Computed values

Cu3NbS3Se in R3m, #160, P_Se defect, 1-in-4 replacement
functional: DFT (r2SCAN)
lattice constant a: 7.859 Å
lattice constant c: 9.443 Å
mean distance from the doped site to its 4 nearest neighbours: 2.332 Å
change in volume per atom: -0.288 %

Cu2SnP2 in P-3m1, #164
functional: SOGGA
calculated band gap: 0.0 eV

Sc6MnAs2 in P-62m, #189
functional: DFT (r2SCAN)
formation energy: -0.7 eV/atom

In2Ga3As3Sb2 in I-4m2, #119, v_Ga (q = 0) defect (next to 4 Sb), periodic cell with 30 atoms
functional: hybrid DFT (HSE06)
calculated widest gap near the Fermi level: 0.255 eV
calculated gap between filled and empty levels: 0.000 eV